Relaxed structures from a DFT study of the reaction Si-O + HCl → Si-Cl + H-O of one molecule with one Si-O bond in densified amorphous SiO2

They can include metastable forms, forms that only their symmetry keeps from distorting, and reference structures, such as a clean host or a free molecule. Many lattices were held, and may come from another functional. Learned potentials proposed many of the starting structures, and made any amorphous part.

A cell of the film after the reaction (1 Cl, 1 H, 80 O and 40 Si atoms), relaxed in r2SCAN+rVV10:
122
Lattice="11.391 0.0781 -0.3964 0.078 11.807 0.0343 -0.3978 0.0346 11.3801" pbc="T T T"
Si 10.887 3.978 -0.183
Si 6.955 1.059 -0.118
O 3.035 8.947 0.128
O 11.108 2.406 0.172
Si 6.604 4.016 0.206
O 7.696 5.217 0.184
O 7.352 2.578 0.322
Si 2.418 4.963 0.262
Si 10.582 10.617 0.348
H 2.223 1.887 0.434
Si 4.192 0.819 0.472
Si 4.486 9.536 0.582
O 0.782 10.273 0.638
O 4.201 11.08 0.903
O 9.817 9.358 1.006
O 2.602 6.319 1.12
O 7.15 11.771 1.117
O 10.103 0.129 1.167
O 2.977 3.719 1.152
O 10.316 4.649 1.18
O 5.58 4.174 1.45
Si 10.738 1.571 1.502
O 4.605 1.757 1.747
O 5.087 8.82 1.9
Si 4.317 3.326 1.993
O 8.681 7.376 2.284
O 9.742 2.449 2.437
Si 9.2 8.901 2.428
O 0.767 1.229 2.608
Si 9.746 4.074 2.582
O 6.232 6.529 2.61
Si 2.391 6.765 2.66
O 1.21 7.86 2.723
Si 7.123 11.293 2.661
O 8.288 4.741 2.802
O 7.988 9.916 2.826
Si 7.778 6.257 3.044
Si 5.268 7.754 3.091
O 5.62 11.088 3.249
O 3.018 0.258 3.267
O 0.985 10.415 3.263
O 3.762 7.258 3.36
Si 1.435 0.101 3.53
O 7.716 0.704 3.457
O 4.04 3.649 3.541
O 2.028 5.46 3.527
O 10.41 8.907 3.526
O 10.687 4.46 3.839
Si 0.633 8.933 3.797
Si 4.286 11.346 4.118
Si 2.923 4.435 4.41
O 5.957 8.279 4.486
O 7.883 6.5 4.642
O 3.588 9.978 4.668
O 1.757 3.44 4.904
O 1.035 0.353 5.048
Si 7.963 0.737 5.041
O 1.394 8.634 5.207
O 9.455 0.23 5.351
O 4.557 0.436 5.387
Si 0.264 3.831 5.406
Si 6.88 7.405 5.532
O 11.082 2.521 5.613
O 3.705 5.17 5.604
O 7.629 2.186 5.685
O 7.079 11.432 5.777
Si 2.697 9.332 5.859
O 10.169 7.127 6.315
Si 0.669 1.19 6.352
O 5.919 6.431 6.377
O 5.75 3.799 6.536
O 0.408 4.987 6.54
O 7.811 8.327 6.497
O 10.081 9.762 6.578
Si 5.706 11.796 6.554
Si 4.932 5.191 6.653
O 3.721 8.347 6.673
Si 9.984 11.355 6.787
O 2.057 1.748 6.97
Si 6.731 2.608 6.979
Si 9.369 8.371 6.977
O 2.161 10.406 6.97
Si 10.7 5.79 7.066
O 9.501 4.718 7.309
O 5.231 10.466 7.298
O -0.055 0.179 7.418
O 5.896 1.286 7.46
Si 4.561 9.097 7.851
O 8.896 11.697 7.94
O 4.311 5.318 8.136
O 7.673 3.086 8.203
Si 2.352 1.823 8.554
Si 8.617 4.323 8.601
O 5.659 8.206 8.602
O 9.531 8.228 8.599
Si 2.337 10.612 8.578
O 2.751 0.298 8.912
O 3.48 2.906 8.883
O -0.161 6.176 8.931
O 7.725 5.629 9.016
O 3.511 9.575 8.973
Cl 0.561 2.475 9.269
Si 3.991 4.36 9.385
O 7.344 10.029 9.361
Si 8.373 11.265 9.404
Si 10.509 7.316 9.547
O 1.126 10.143 9.528
O 9.512 3.979 9.907
Si 6.386 8.86 9.905
O 7.564 0.703 10.075
O 5.345 4.112 10.222
O 9.684 10.829 10.217
O 2.88 5.108 10.286
Si 7.925 6.3 10.492
O 9.522 6.615 10.639
O 7.156 7.69 10.672
O 0.274 8.013 10.738
O 5.004 1.059 10.776
O 5.292 9.471 10.903
Si 1.154 9.355 10.955
O 2.355 1.311 11.284
O 0.479 4.71 11.298

A cell of the film with the gas or its products, at a minimum along the reaction's path (1 Cl, 1 H, 80 O and 40 Si atoms), relaxed in r2SCAN+rVV10:
122
Lattice="11.6422 0.1301 0.0149 0.13 11.452 -0.1312 0.0149 -0.1336 11.8548" pbc="T T T"
O 10.171 4.666 0.01
Si 9.273 6.019 0.127
Si 2.867 1.453 0.187
O 0.337 7.155 0.161
Si 11.381 3.621 0.289
O 7.707 5.704 0.351
O 10.273 11.389 0.396
O 4.103 0.476 0.535
O 3.365 2.957 0.516
O 3.175 5.771 0.517
Si 5.732 11.45 0.737
Si 3.62 7.298 0.878
Si 6.763 4.558 1.015
O 5.234 7.396 1.037
O 1.605 1.024 1.09
Si 6.363 8.541 1.269
O 9.749 6.849 1.442
Si 7.865 1.906 1.503
O 5.695 10.019 1.531
O 6.463 1.108 1.671
Si 11.341 7.076 1.667
O 7.7 3.474 1.771
O 11.344 3.298 1.884
Si 10.127 11.484 1.999
H 4.044 4.324 2.29
O 5.828 4.954 2.308
O 0.335 5.622 2.314
O 2.983 7.862 2.266
O 9.038 1.314 2.444
O 2.374 10.424 2.406
Si 1.372 0.315 2.505
O 7.242 8.063 2.541
O 11.599 11.535 2.621
O 9.418 10.223 2.71
O 11.571 8.227 2.756
Cl 2.978 4.171 2.986
Si 11.386 4.44 3.047
Si 2.824 9.137 3.266
O 1.772 1.357 3.675
O 9.945 4.677 3.699
Si 5.989 4.412 3.863
O 5.809 2.804 4.034
O 4.197 9.557 4.021
Si 7.634 7.944 4.112
O 0.763 3.861 4.196
Si 0.208 8.254 4.342
Si 9.398 10.169 4.343
O 7.446 4.732 4.41
O 8.845 6.903 4.406
O 1.721 8.824 4.416
O 10.939 2.029 4.533
Si 0.86 2.31 4.613
Si 8.896 5.311 4.731
O 8.07 9.369 4.721
O 4.912 5.166 4.774
O 5.424 0.316 4.862
O 10.728 9.419 4.889
O 6.397 7.532 5.035
O 9.099 0.202 5.085
O 0.164 6.89 5.244
Si 4.572 10.57 5.23
Si 5.435 1.881 5.305
O 2.39 5.503 5.638
Si 10.174 1.232 5.69
O 3.232 11.291 5.82
O 3.975 2.296 5.863
Si 3.942 5.762 5.889
O 4.062 7.385 5.963
O 1.467 2.147 6.084
O 9.212 4.91 6.276
Si 5.506 8.044 6.276
O 5.341 9.653 6.347
O 11.346 0.38 6.395
Si 1.115 6.172 6.364
Si 2.823 1.36 6.488
O 6.39 2.12 6.573
O 9.503 2.287 6.69
O 0.406 4.951 7.137
O 4.446 5.224 7.345
Si 9.204 3.721 7.388
O 1.579 7.237 7.493
O 0.612 9.619 7.555
O 6.028 7.343 7.665
Si 11.389 11.088 7.681
O 9.796 10.68 7.769
O 2.77 1.273 8.085
Si 6.8 2.234 8.128
O 7.813 3.497 8.168
Si 5.148 6.197 8.445
O 7.439 0.785 8.47
Si 1.279 8.488 8.463
O 10.246 4.02 8.579
Si 0.15 4.35 8.616
Si 8.639 11.13 8.818
O 0.332 0.488 8.892
O 1.055 3.066 8.986
Si 1.568 1.529 9.141
O 2.636 9.083 9.135
O 5.647 2.622 9.224
O 4.024 6.928 9.339
O 7.822 9.823 9.356
O 5.967 5.245 9.459
O 0.199 8.097 9.621
O 0.349 5.521 9.721
O 9.501 0.384 9.989
Si 3.808 8.379 10.003
O 5.226 9.168 9.963
Si 5.3 3.924 10.145
O 3.678 4.153 10.281
O 2.305 1.25 10.544
Si 11.393 6.951 10.508
Si 6.699 9.608 10.504
O 9.766 6.768 10.684
O 6.521 11.068 11.189
O 11.023 2.128 11.335
Si 9.816 1.041 11.38
O 3.253 8.168 11.512
O 5.917 3.797 11.653
O 1.202 3.953 11.682
Si 2.818 4.198 11.687
O 7.179 8.576 11.694
O 8.423 1.723 11.835

A cell of the film with the gas or its products, at a minimum along the reaction's path (1 Cl, 1 H, 80 O and 40 Si atoms), relaxed in r2SCAN+rVV10:
122
Lattice="11.6422 0.1301 0.0149 0.13 11.452 -0.1312 0.0149 -0.1336 11.8548" pbc="T T T"
O 10.206 4.661 0.004
Si 9.3 6.01 0.112
Si 2.891 1.444 0.179
O 0.37 7.123 0.16
Si 11.409 3.61 0.286
O 7.734 5.699 0.319
O 10.236 11.385 0.359
O 4.119 0.46 0.531
O 3.398 2.944 0.519
O 3.182 5.772 0.521
Si 5.752 11.45 0.736
Si 3.638 7.293 0.876
Si 6.772 4.577 1.005
O 5.252 7.408 1.003
O 1.625 1.021 1.078
Si 6.384 8.541 1.261
O 9.773 6.836 1.432
Si 7.869 1.924 1.499
O 5.721 10.02 1.53
O 6.474 1.115 1.669
Si 11.364 7.055 1.664
O 7.695 3.487 1.779
O 11.359 3.286 1.882
Si 10.117 11.479 1.966
O 5.856 5.023 2.279
O 0.348 5.608 2.341
O 3.014 7.85 2.275
O 9.047 1.318 2.428
O 2.381 10.411 2.392
Si 1.373 0.3 2.484
O 7.247 8.049 2.537
O 11.598 11.512 2.567
O 11.595 8.219 2.741
O 9.409 10.225 2.692
Cl 3.106 3.964 2.903
Si 11.363 4.423 3.047
Si 2.843 9.136 3.262
O 1.752 1.33 3.669
O 9.902 4.651 3.659
Si 5.946 4.44 3.808
H 2.636 4.647 3.89
O 5.793 2.828 4.009
O 4.214 9.567 4.013
Si 7.639 7.928 4.106
O 0.71 3.851 4.227
Si 0.22 8.258 4.327
Si 9.398 10.163 4.324
O 7.394 4.747 4.42
O 8.846 6.883 4.396
O 1.737 8.819 4.409
O 10.931 1.987 4.516
Si 0.844 2.289 4.603
O 4.872 5.203 4.73
Si 8.864 5.286 4.707
O 8.082 9.352 4.71
O 5.437 0.339 4.849
O 10.74 9.425 4.861
O 6.403 7.532 5.041
O 9.091 0.184 5.089
O 0.165 6.898 5.24
Si 4.594 10.587 5.216
Si 5.436 1.909 5.283
O 2.408 5.547 5.563
Si 10.174 1.207 5.69
O 3.973 2.307 5.85
O 3.246 11.293 5.805
Si 3.961 5.811 5.88
O 4.071 7.429 5.972
O 1.466 2.135 6.071
O 9.214 4.881 6.245
Si 1.126 6.179 6.344
Si 5.527 8.07 6.28
O 5.373 9.679 6.337
O 11.349 0.363 6.398
Si 2.828 1.359 6.473
O 6.392 2.161 6.549
O 9.517 2.269 6.69
O 0.466 4.936 7.121
O 4.436 5.253 7.331
Si 9.218 3.708 7.374
O 1.614 7.229 7.477
O 0.631 9.602 7.548
O 6.035 7.359 7.67
Si 11.405 11.07 7.684
O 9.816 10.653 7.784
O 2.78 1.265 8.07
Si 6.808 2.23 8.106
O 7.839 3.478 8.174
O 7.428 0.762 8.411
Si 5.158 6.205 8.444
O 10.271 4.032 8.547
Si 1.311 8.477 8.456
Si 0.179 4.34 8.6
Si 8.642 11.136 8.799
O 0.353 0.465 8.897
O 1.067 3.047 8.978
Si 1.586 1.513 9.136
O 2.666 9.08 9.124
O 5.66 2.614 9.21
O 5.981 5.233 9.43
O 4.044 6.926 9.357
O 7.838 9.829 9.356
O 0.243 8.078 9.62
O 0.383 5.505 9.709
O 9.479 0.453 9.949
Si 3.825 8.381 10.014
O 5.244 9.168 9.979
Si 5.321 3.917 10.136
O 3.7 4.147 10.286
O 2.335 1.243 10.534
Si 11.43 6.931 10.504
Si 6.721 9.612 10.509
O 9.803 6.759 10.673
O 6.545 11.074 11.189
O 11.04 2.119 11.333
Si 9.807 1.061 11.36
O 3.251 8.171 11.516
O 5.945 3.798 11.637
O 1.235 3.936 11.69
Si 2.853 4.193 11.7
O 7.212 8.583 11.695
O 8.427 1.757 11.829

A cell of the film after the reaction (1 Cl, 1 H, 80 O and 40 Si atoms), relaxed in r2SCAN+rVV10:
122
Lattice="11.6422 0.1301 0.0149 0.13 11.452 -0.1312 0.0149 -0.1336 11.8548" pbc="T T T"
O 8.425 1.673 0.01
O 10.08 4.622 0.009
Si 9.174 5.969 0.083
O 0.193 7.251 0.096
Si 2.808 1.513 0.239
O 3.024 5.819 0.205
Si 11.312 3.594 0.269
O 7.612 5.602 0.321
O 10.438 11.377 0.536
O 4.084 0.574 0.559
O 3.189 3.026 0.725
Si 5.662 11.411 0.725
Si 6.732 4.4 0.974
O 1.531 0.957 1.051
Si 3.398 7.201 1.053
Si 6.302 8.554 1.329
O 9.611 6.872 1.366
O 5.163 7.276 1.426
Si 7.877 1.78 1.525
O 5.568 9.982 1.537
Si 11.204 7.11 1.596
O 6.488 0.967 1.683
O 7.673 3.354 1.755
O 11.311 3.269 1.87
O 2.771 8.485 1.875
H 5.42 6.489 1.996
O 0.185 5.605 2.12
Si 10.219 11.497 2.122
O 5.82 4.875 2.276
O 9.053 1.28 2.511
Si 1.395 0.526 2.588
O 7.258 8.118 2.552
O 11.467 8.183 2.751
O 9.515 10.208 2.785
O 2.57 10.833 2.775
O 11.536 0.171 2.94
Cl 3.053 6.03 2.874
Si 11.34 4.47 2.983
Si 2.799 9.32 3.242
O 1.81 1.753 3.537
O 9.898 4.661 3.657
Si 5.962 4.266 3.83
O 5.896 2.647 4.017
O 0.793 4.064 4.121
Si 7.647 7.96 4.134
O 4.2 9.419 4.067
Si 0.216 8.216 4.312
O 1.68 8.879 4.326
O 7.388 4.722 4.375
O 8.825 6.88 4.4
Si 9.46 10.15 4.416
O 11.018 2.175 4.626
Si 0.923 2.542 4.617
O 4.807 4.878 4.738
Si 8.85 5.279 4.702
O 8.1 9.374 4.761
O 5.449 0.168 4.878
O 6.377 7.513 4.99
O 10.748 9.342 4.965
O 9.232 0.208 5.109
O 0.255 6.836 5.18
Si 5.512 1.735 5.308
Si 4.551 10.465 5.26
Si 10.276 1.272 5.725
O 2.388 5.314 5.797
O 3.229 11.263 5.813
O 4.08 2.211 5.886
Si 3.955 5.565 5.903
O 1.575 2.249 6.046
O 4.084 7.185 5.964
O 9.162 4.868 6.243
Si 5.488 7.918 6.276
O 11.444 0.428 6.445
Si 1.115 6.122 6.367
O 5.263 9.522 6.401
Si 2.854 1.347 6.478
O 6.489 1.906 6.573
O 9.529 2.265 6.736
O 0.285 4.969 7.128
O 4.567 5.024 7.316
Si 9.171 3.707 7.384
O 1.549 7.218 7.477
O 6.087 7.182 7.621
O 0.715 9.66 7.588
Si 11.448 11.099 7.715
O 9.853 10.67 7.779
O 2.738 1.26 8.075
Si 6.84 2.138 8.133
O 7.761 3.472 8.126
Si 5.188 6.051 8.412
Si 1.239 8.441 8.48
O 7.565 0.765 8.597
O 10.176 4.033 8.601
Si 0.083 4.359 8.611
O 1.017 3.083 8.935
Si 8.707 11.031 8.881
O 0.334 0.505 8.958
Si 1.565 1.565 9.152
O 5.641 2.503 9.184
O 4.004 6.817 9.185
O 2.558 8.914 9.297
O 7.828 9.743 9.384
O 5.925 5.131 9.519
O 11.667 8.212 9.528
O 0.286 5.529 9.715
O 5.231 9.072 9.743
Si 3.856 8.215 9.976
O 9.59 0.099 10.133
Si 5.259 3.772 10.135
O 3.641 3.925 10.293
Si 6.615 9.522 10.445
Si 11.266 6.956 10.451
O 2.323 1.363 10.562
O 9.646 6.701 10.622
O 6.398 10.959 11.165
O 10.975 2.098 11.313
Si 9.875 0.918 11.443
O 3.662 8.002 11.541
O 5.886 3.602 11.642
O 1.109 3.912 11.603
Si 2.726 4.162 11.655
O 6.961 8.457 11.685

A cell of the film with the gas or its products, at a minimum along the reaction's path (1 Cl, 1 H, 80 O and 40 Si atoms), relaxed in r2SCAN+rVV10:
122
Lattice="11.6234 0.0906 0.259 0.0904 11.5433 0.0613 0.2577 0.0602 11.6599" pbc="T T T"
Si 0.758 8.508 0.156
O 11.271 9.791 0.316
O 5.456 3.932 0.706
O 4.153 6.91 0.771
O 9.761 5.681 0.972
O 1.092 3.26 1.111
O 8.422 1.207 1.17
Si 3.587 0.454 1.3
O 6.819 9.375 1.258
O 0.676 7.497 1.405
O 4.833 1.484 1.484
H 9.824 8.272 1.566
Si 4.888 3.047 1.945
O 4.025 10.545 1.94
O 2.298 1.08 2.061
O 9.691 3.316 2.102
Si 1.939 2.64 2.346
Si 9.397 4.89 2.347
O 3.368 3.437 2.38
Si 4.233 6.825 2.401
O 8.932 10.331 2.45
Si 9.151 1.861 2.461
O 7.818 5.072 2.621
Cl 9.507 7.809 2.717
Si 7.35 9.929 2.691
O 2.722 6.402 2.833
Si 1.462 7.425 2.828
O 10.371 0.845 2.873
O 5.374 5.883 3.022
O 4.488 8.297 3.045
O 1.994 8.953 2.951
Si 3.481 9.559 3.078
O 5.851 3.366 3.211
O 6.741 11.276 3.436
Si 6.509 4.83 3.521
Si 9.969 10.952 3.536
O 8.1 1.896 3.726
O 1.104 2.712 3.721
O 10.254 5.272 3.666
O 7.016 8.759 3.761
O 0.53 6.92 4.015
O 11.193 10.107 4.137
O 3.424 10.443 4.405
Si 7.57 0.546 4.485
Si 10.889 6.205 4.826
O 9.006 11.217 4.812
O 0.845 0.357 4.986
Si 0.862 1.964 5.145
O 6.988 4.976 5.057
Si 6.513 8.741 5.283
Si 0.246 10.461 5.298
O 9.876 7.321 5.432
O 5.764 7.369 5.698
O 5.553 9.966 5.694
O 4.253 0.837 5.811
O 1.204 9.252 5.752
Si 4.175 10.792 5.77
O 6.967 0.636 5.966
O 11.296 5.222 6.044
O 2.072 2.341 6.134
O 11.126 2.588 6.102
O 7.835 8.851 6.194
O 3.314 7.85 6.314
O 4.439 3.337 6.466
O 8.978 3.978 6.514
Si 7.683 4.946 6.526
Si 3.543 2.005 6.666
Si 8.919 7.751 6.66
Si 10.579 3.958 6.769
O 10.848 10.737 6.779
Si 4.718 7.343 6.939
Si 2.322 8.987 6.867
O 3.226 10.332 7.015
O 8.17 6.391 7.114
O 4.406 5.848 7.391
Si 7.147 0.231 7.536
Si 4.965 4.367 7.594
O 6.569 4.425 7.556
O 9.704 8.556 7.827
Si 9.977 10.164 7.999
O 8.641 11.081 8.016
O 3.437 1.549 8.231
O 6.933 1.7 8.19
O 5.285 8.266 8.152
O 6.088 10.797 8.222
O 1.715 8.492 8.272
O 10.913 4.066 8.354
O 0.918 5.972 8.642
O 4.353 3.831 8.987
Si 5.529 9.557 9.114
Si 1.661 7.248 9.302
O 10.823 10.277 9.361
Si 3.9 2.375 9.546
Si 11.386 5.081 9.527
O 4.085 9.975 9.726
Si 6.771 2.067 9.751
O 3.164 7.029 9.9
O 7.008 3.616 10.078
O 10.072 5.89 10.071
O 1.491 11.03 10.053
O 5.239 1.711 10.195
O 6.608 9.175 10.291
O 7.932 1.232 10.444
O 0.495 4.169 10.461
O 5.336 5.699 10.454
O 0.703 7.646 10.532
O 2.688 2.635 10.579
Si 2.911 10.503 10.695
Si 11.533 10.877 10.673
O 10.56 0.636 11.054
Si 6.443 4.714 11.104
Si 3.925 6.193 11.075
Si 1.826 3.814 11.302
O 8.723 10.495 11.304
O 3.447 0.209 11.431
Si 8.967 0.523 11.426
Si 9.161 6.298 11.361
O 8.758 7.896 11.368
Si 7.765 9.206 11.444
O 2.843 5.061 11.488
O 7.731 5.577 11.47
O 2.479 9.27 11.683

A cell of the film with the gas or its products, at a minimum along the reaction's path (1 Cl, 1 H, 80 O and 40 Si atoms), relaxed in r2SCAN+rVV10:
122
Lattice="11.6234 0.0906 0.259 0.0904 11.5433 0.0613 0.2577 0.0602 11.6599" pbc="T T T"
Si 0.723 8.567 0.145
O 5.446 3.933 0.73
O 4.142 6.909 0.763
O 9.76 5.698 1.007
O 1.089 3.232 1.107
O 8.471 1.216 1.158
O 6.824 9.438 1.223
Si 3.596 0.442 1.301
O 0.561 7.605 1.444
O 4.832 1.481 1.487
O 4.051 10.536 1.94
Si 4.872 3.039 1.96
O 2.299 1.052 2.061
O 9.741 3.324 2.101
H 10.429 7.708 2.177
Si 1.923 2.609 2.348
O 3.347 3.417 2.393
Si 9.396 4.885 2.374
Si 4.212 6.813 2.391
O 8.958 10.322 2.428
Si 9.199 1.868 2.45
O 7.807 5.007 2.63
Si 7.364 9.974 2.656
O 2.676 6.418 2.788
Si 1.439 7.464 2.829
Cl 9.297 7.733 2.808
O 10.409 0.836 2.859
O 2.004 8.975 2.944
O 5.347 5.857 3.011
O 4.48 8.275 3.047
Si 3.501 9.557 3.08
O 5.823 3.345 3.238
O 6.774 11.32 3.415
Si 6.488 4.81 3.527
Si 9.99 10.943 3.511
O 8.146 1.921 3.715
O 1.073 2.662 3.716
O 10.254 5.261 3.698
O 6.998 8.801 3.718
O 0.489 6.954 3.995
O 11.196 10.062 4.105
O 3.452 10.435 4.41
Si 7.606 0.574 4.472
O 9.032 11.23 4.788
Si 10.909 6.181 4.864
O 0.803 0.315 5.002
Si 0.835 1.922 5.146
O 6.964 4.99 5.06
Si 6.539 8.762 5.255
Si 0.232 10.4 5.282
O 9.96 7.252 5.618
O 5.772 7.402 5.668
O 1.234 9.23 5.739
O 5.596 9.994 5.689
O 4.268 0.838 5.817
Si 4.202 10.792 5.774
O 7.001 0.671 5.955
O 11.408 5.15 6.008
O 2.059 2.3 6.116
O 11.108 2.546 6.125
O 7.888 8.842 6.129
O 3.328 7.828 6.339
O 4.405 3.347 6.453
O 9.015 4.048 6.474
Si 7.674 4.947 6.523
Si 3.533 2.001 6.657
Si 8.899 7.732 6.726
O 10.797 10.605 6.733
Si 10.609 3.951 6.76
Si 4.756 7.352 6.933
Si 2.338 8.977 6.872
O 3.252 10.318 7.013
O 8.074 6.404 7.144
O 4.486 5.853 7.387
Si 7.155 0.258 7.527
O 6.587 4.344 7.536
Si 4.981 4.351 7.582
O 9.594 8.549 7.942
Si 9.948 10.148 8.011
O 8.648 11.116 8.017
O 5.321 8.283 8.14
O 3.43 1.553 8.224
O 6.936 1.718 8.195
O 6.091 10.821 8.202
O 1.712 8.499 8.277
O 10.906 4.079 8.351
O 0.893 5.986 8.657
O 4.354 3.833 8.975
Si 5.553 9.577 9.104
Si 1.649 7.258 9.312
O 10.858 10.312 9.323
Si 3.897 2.38 9.537
Si 11.371 5.081 9.54
O 4.103 9.969 9.724
Si 6.767 2.076 9.757
O 3.155 7.02 9.897
O 1.522 11.058 10.023
O 7.008 3.622 10.101
O 10.06 5.877 10.102
O 5.233 1.717 10.19
O 6.643 9.212 10.27
O 7.912 1.23 10.458
O 0.49 4.161 10.461
O 5.33 5.687 10.464
O 2.687 2.635 10.572
O 0.697 7.657 10.552
Si 11.556 10.933 10.63
Si 2.924 10.507 10.683
O 10.574 0.693 10.992
Si 6.442 4.716 11.131
Si 3.916 6.184 11.071
Si 1.82 3.803 11.303
O 8.776 10.507 11.279
O 3.463 0.202 11.43
Si 8.992 0.541 11.404
Si 9.155 6.311 11.391
O 8.751 7.901 11.358
Si 7.799 9.232 11.428
O 2.83 5.058 11.494
O 7.726 5.581 11.509
O 2.468 9.279 11.674
O 11.535 9.929 11.94

A cell of the film with the gas or its products, at a minimum along the reaction's path (1 Cl, 1 H, 80 O and 40 Si atoms), relaxed in r2SCAN+rVV10:
122
Lattice="11.6234 0.0906 0.259 0.0904 11.5433 0.0613 0.2577 0.0602 11.6599" pbc="T T T"
Si 0.764 8.484 0.147
O 5.464 3.825 0.815
O 4.209 6.829 0.849
O 8.388 1.332 0.966
O 1.106 3.101 1.112
O 6.576 9.351 1.134
O 9.66 5.847 1.194
Si 3.577 0.354 1.349
O 0.837 7.336 1.289
H 9.014 10.024 1.343
O 4.823 1.383 1.543
Si 4.862 2.937 2.037
O 4.017 10.438 1.975
O 2.286 0.945 2.128
O 9.738 3.283 2.143
O 8.641 10.4 2.163
Si 9.19 1.77 2.315
Si 1.905 2.502 2.385
Si 9.338 4.838 2.432
O 10.329 0.622 2.535
O 3.331 3.304 2.462
Si 4.254 6.747 2.482
Si 7.111 9.888 2.572
O 7.752 4.898 2.685
Si 1.481 7.299 2.787
O 2.751 6.293 2.873
Cl 10.423 8.749 2.872
O 1.96 8.841 2.955
O 5.372 5.799 3.128
O 4.466 8.231 3.129
Si 3.425 9.478 3.12
O 5.79 3.25 3.334
Si 10.203 10.746 3.428
O 6.647 11.222 3.401
O 8.188 1.728 3.619
Si 6.469 4.707 3.627
O 7.042 8.682 3.647
O 0.993 2.554 3.715
O 10.106 5.345 3.751
O 0.563 6.758 3.97
O 11.581 10.761 4.283
Si 7.657 0.382 4.372
O 3.315 10.403 4.422
O 9.024 10.928 4.544
Si 10.854 6.247 4.858
O 6.972 4.879 5.153
Si 6.506 8.711 5.181
Si 1.009 2.118 5.283
O 9.937 7.465 5.386
O 5.542 9.95 5.534
Si 0.377 10.739 5.549
O 1.18 0.542 5.611
O 5.762 7.346 5.626
O 4.271 0.845 5.716
Si 4.178 10.793 5.717
O 7.137 0.528 5.883
O 2.343 2.768 5.912
O 1.13 9.378 5.986
O 11.205 5.325 6.139
O 7.8 8.859 6.125
O 3.281 7.855 6.198
O 11.279 2.715 6.261
Si 3.671 2.101 6.538
O 4.76 3.291 6.476
O 8.983 3.937 6.612
Si 7.719 4.947 6.595
Si 8.937 7.815 6.593
Si 4.679 7.328 6.833
O 10.749 10.944 6.807
Si 10.582 4.03 6.885
Si 2.378 8.995 6.903
O 8.261 6.417 7.037
O 3.343 10.303 7.026
O 4.38 5.831 7.293
Si 7.15 0.206 7.477
Si 5.035 4.405 7.613
O 6.63 4.582 7.725
O 9.697 8.616 7.768
Si 9.964 10.208 7.998
O 3.355 1.625 8.07
O 6.882 1.689 8.099
O 5.203 8.26 8.063
O 6.034 10.79 8.082
O 8.593 11.062 8.103
O 1.911 8.435 8.33
O 10.864 4.141 8.475
O 0.946 5.95 8.704
O 4.299 3.867 8.947
Si 5.463 9.57 8.995
O 10.866 10.215 9.328
Si 3.801 2.394 9.425
Si 1.728 7.209 9.354
Si 11.385 5.131 9.645
Si 6.658 1.968 9.679
O 4.068 10.01 9.687
O 3.189 6.928 10.021
O 1.496 11.067 10.035
O 5.107 1.658 10.06
O 6.573 9.186 10.144
O 6.975 3.459 10.158
O 10.098 5.942 10.239
O 7.712 0.975 10.345
O 2.589 2.6 10.463
O 0.694 7.684 10.488
O 0.479 4.217 10.583
O 5.371 5.58 10.551
Si 11.542 10.864 10.632
Si 2.903 10.506 10.684
O 10.473 0.59 10.929
Si 6.461 4.573 11.198
Si 3.962 6.086 11.176
Si 8.882 0.483 11.306
Si 1.826 3.746 11.335
O 8.7 10.402 11.323
O 8.565 7.837 11.412
Si 7.627 9.168 11.366
O 3.446 0.174 11.471
O 7.786 5.391 11.542
Si 9.113 6.295 11.487
O 2.908 4.926 11.59
O 2.479 9.265 11.657
O 11.555 9.865 11.947
